Hf2ZrSnSe8 in P3m1, +2.4% shear strain between [11-20] and [0001] by M08-SO → calculated bandgap 2.91 eV